1. clean Mo(110), reaction Mo(CO)6 → Mo(CO)5* + CO* at a full inhibitor layer of trimethoxy(propyl)silane (bound by Si(nPr)(OMe)3 → SiC5H13O2* + CH2O* + ½ H2; 2.0 per nm²), 1.54 nm² slab cell, gas phase at 10 Pa: transition-state theory on r²SCAN+rVV10 (remark: not checked against measurements; from a constrained structure, not a true saddle; other bonds change too; the inhibitors move aside, over an unknown barrier; the top may be a constrained point on the way into the layer; with estimated vibrations) log10 of the net rate per site in s⁻¹, ignoring competing reactions (150 °C) -5.4, log10 of the net rate per site in s⁻¹, ignoring competing reactions (250 °C) -4.4, log10 of the net rate per site in s⁻¹, ignoring competing reactions (350 °C) -3.8
2. amorphous In-Ga-Zn oxide (In:Ga:Zn = 2:1:2), In atom (with a share of the trapped electrons; neighbours O at 2.10, 2.24, 2.32, 2.39 and 2.43 Å; nearest metal In at 2.83 Å; 2.41 Å from the defect) at interstitial H (charge -1; as a hydroxyl; nearest metals Ga at 2.3 Å, In at 2.4 Å, In at 2.6 Å, Zn at 2.7 Å and In at 2.9 Å): r²SCAN ΔSCF (remark: not checked against measurements; a learned potential made the glass; metals trap two of the electrons, and in HSE06 such forms are almost never as stable as charge +1; without the cell's charged background, about 0.2 eV higher per unit of positive charge) core-level In 3d binding-energy shift (relative to its element's mean in the defect-free film) -0.09 eV